Simulation summary

GLLB-SC run on Mo2SSe3 (P2_1/m, No. 11), two-dimensional structure, 2-layer stack finished: hole effective mass (harmonic mean over directions) = 1.243 m₀
PBE+D3(BJ) run on Cd2Zn2SnGeO8 (Pmm2) (remark: doubtful) finished: hole effective mass (harmonic mean over directions) = 3.140 m₀
r²SCAN run on Al2Ga4As3P3 (P1, No. 1) finished: hole effective mass (harmonic mean over directions) = 0.283 m₀, ΔE_mix vs. Cc Ga2AlP3 and Cc Ga2AlAs3 = 7.689 meV per atom
GGA-PBE run on hafnium silicate (Cmmm, No. 65) finished: hole effective mass (harmonic mean over directions) = 1.717 m₀
BLYP run on Tl2Na8ClF7Br2 (Pm, No. 6) finished: hole effective mass (harmonic mean over directions) = 0.787 m₀
r²SCAN run on Ba2SiGeO6 (P2_1, No. 4) finished: hole effective mass (harmonic mean over directions) = 5.435 m₀
r²SCAN+D4 run on Bi2Sb6SeS5Te6 (Pm) finished: hole effective mass (harmonic mean over directions) = 0.291 m₀
GGA-PBEsol run on Al2Ga4P3Sb2As (Cm, No. 8) finished: hole effective mass (harmonic mean over directions) = 0.140 m₀
GGA-PBE run on CdYCsTe2Se (Cmcm, No. 63) finished: hole effective mass (harmonic mean over directions) = 0.412 m₀, ΔE_mix vs. Cmcm CsYCdSe3 and Cmcm CsYCdTe3 = 4.566 meV per atom
revTPSS run on Sn2Zn4SiGeN8 (P1, No. 1) finished: hole effective mass (harmonic mean over directions) = 0.407 m₀
PBE+D3(BJ) run on HfZr2Se6 (R-3), sheet, 3 layers (remark: doubtful: the gap is so narrow that the bands may be inverted) finished: hole effective mass (harmonic mean over directions) = 0.178 m₀
r²SCAN run on Zr3HfSe7S (C2, No. 5) (remark: doubtful) finished: hole effective mass (harmonic mean over directions) = 0.653 m₀
PBE+D3(BJ) run on Al3Ga2P2As3 (Imm2, No. 44) finished: hole effective mass (harmonic mean over directions) = 0.340 m₀
vdW-DF-cx run on magnesium cadmium zinc oxide MgCdZn2O4 (Amm2, No. 38) finished: hole effective mass (harmonic mean over directions) = 0.532 m₀
GGA-PBEsol run on zinc zirconate (R3c, No. 161) (remark: doubtful) finished: hole effective mass (harmonic mean over directions) = 2.829 m₀
GGA-PBE run on NaLiTaNbS6 (R3) finished: hole effective mass (harmonic mean over directions) = 1.075 m₀
mBJ run on zinc-blende ZnSe finished: hole effective mass (harmonic mean over directions) = 0.398 m₀ [experiment: hole mass 0.6 m_e (zincblende, 300 K)]
GGA-PBEsol run on strontium hafnium niobium oxide SrHfNb2O8 (Cm, No. 8) (remark: doubtful) finished: hole effective mass (harmonic mean over directions) = 3.402 m₀
DFT-LDA run on BiSeI (Pnma) (remark: doubtful) finished: hole effective mass (harmonic mean over directions) = 0.533 m₀
GGA-PBE run on barium strontium tin oxide BaSr3Sn4O12 (P-42m, No. 111) (remark: doubtful) finished: hole effective mass (harmonic mean over directions) = 2.437 m₀
GGA-PBE run on magnesium cadmium mercury sulfide Mg2CdHg2S5 (I-4m2, No. 119) finished: hole effective mass (harmonic mean over directions) = 0.364 m₀
rev-vdW-DF2 run on In4Te2SeS (Cm, No. 8), two-dimensional structure, 2-layer stack finished: hole effective mass (harmonic mean over directions) = 0.258 m₀
GGA-PBEsol run on SiGe5N8 (R-3m, No. 166) finished: hole effective mass (harmonic mean over directions) = 0.763 m₀, ΔE_mix vs. Fd-3m Si3N4 and Fd-3m Ge3N4 = 3.990 meV per atom
GGA-PBEsol run on YF3 (Pm-3m) (remark: doubtful) finished: hole effective mass (harmonic mean over directions) = 4.199 m₀